rev-vdW-DF2//r²SCAN+rVV10 gives the reaction [C4H12NSi]* + Mo(PhEt)2 → [C4H12NSi]Mo(PhEt)* + PhEt (Mo(PhEt)2 = bis(ethylbenzene)molybdenum) at a full inhibitor layer of bis(dimethylamino)dimethylsilane (bound by SiMe2(NMe2)2 + H* → SiC4H12N* + C2H7N; 2.1 per nm²), less one molecule per cell, on amorphous SiO2 with 4.1 OH per nm² (1.45 nm² cell) (remark: not checked against measurements; one patch of a glass that a learned potential made; the reference layer relaxed to a lower form; the slab has a lower form) a ΔE_r for forming the adsorbed products from the non-interacting reactants of 1.28 eV and a reaction energy from the separated reactants to the separated products of 1.66 eV.
ωB97M-V/SMD//B3LYP-D4 with 12 explicit outer waters and a learned potential's vibrations gives the aqueous conversion of [Cu(C4H4O5)(H2O)5] (octahedral, doublet, ligand bound by 1 carboxyl O, protonated at alcohol O) to [Cu(C4H4O5)(H2O)3] (octahedral, doublet, ligand bound by 1 alcohol OH and 2 carboxyl O, protonated at coordinated alcohol O) (balanced by liquid water; ligand, in any protonation state: L-malate) (remark: not checked against measurements; unsure by about 10 kJ/mol) a standard ΔG at 25 °C of 4.0 kJ mol⁻¹.